Calculated properties

With AM05, we obtain for Ga6MgTi (P4/mmm) (remark: doubtful: it includes the strain energy of another functional's geometry) an E_f of -0.2 eV/atom.
Calculations on CsAuF6 (R-3m) (+1% biaxial strain in the (0001) plane, other dimensions held) with SCAN+rVV10 yield an E(ε) − E(0) of -0.112 meV per atom and a direction-averaged in-plane stress σip (positive for tension) of 0.549 GPa.
Calculations on Al2In2O8Sn (C2/m) with MS0 (remark: doubtful: it includes the strain energy of another functional's geometry) yield an E_f of -2.3 eV/atom.
Calculations on Br5NbRb2Se (I4mm) with r2SCAN+D3(BJ)-ATM yield an E_f of -1.6 eV/atom.
Calculations on Ca4Ga3LiN6 (Im-3m) with hybrid DFT (HSE06) yield an average volume per atom of 16 A^3/atom.
With SOGGA11, we obtain for GaBP2 (P3m1) (remark: without LO-TO splitting) an ω_max(Γ) of 712 cm⁻¹.
With DFT (PBEsol), we obtain for Al2BGaN4 (I-4) a lowest zone-center optical phonon frequency (negative if imaginary) of 282.1 cm⁻¹, a direction-averaged optical dielectric constant of 5.126, a lattice thermal conductivity (κxx + κyy + κzz)/3 at room temperature of 70.89 W/mK, a lattice thermal conductivity perpendicular to the c axis at room temperature of 74.10 W/mK, a c-axis component of the lattice thermal conductivity tensor at room temperature of 64.48 W/mK and a mean phonon thermal conductivity κph at room temperature, excluding phonon-isotope scattering of 75.25 W/mK.
In experiments on unstrained Sb (amorphous), the band gap is 0.1 eV. Calculations on A7 Sb (+1% biaxial strain in the (11-20) plane, other dimensions held) with hybrid DFT (HSE06) yield a theoretical band-gap energy of 0.0 eV.
Calculations on Al3BInSb5 (R3m) with PET-OMat-S (machine-learned potential) (remark: without LO-TO splitting) yield an ω_max(Γ) of 519 cm⁻¹.
With DFT (LDA), we obtain for ClF6K (R-3) (+0.75% uniaxial strain along [11-20]) an average volume per atom of 13 A^3/atom.
With SevenNet-0+D3(BJ) (machine-learned potential), we obtain for CO2 (P4_2/mnm) (at 2 GPa) (remark: doubtful: it relaxed to a cell whose proportions differ from the given one's by over 8%) a lowest zone-center optical phonon frequency (negative if imaginary) of 101.1 cm⁻¹.
Calculations on AlLuO6Y2 (R-3) with HLE17 yield a theoretical band-gap energy of 5.5 eV.